DFT (PBE) predicts that AuCoSi2 (Pmc21, #26) has a volume of 14.4 Å³/atom. DFT-LDA gives IGZO (R3m, #160) a volume of 11.3 Å³/atom. PBE+D3(BJ) gives GaInN2 (Cm, #8) a volume of 13.8 Å³/atom. PET-OMat-S (machine-learned potential) gives SnCdSb2 (P3m1, #156) a volume of 36.5 Å³/atom.